## CsRbGe2Cl6 (space group Pm)
PBE results
remark: doubtful: it includes the strain energy of another functional's geometry
energy of mixing from RbGeCl3 and CsGeCl3 in the P21/m structure: 1.787 meV/atom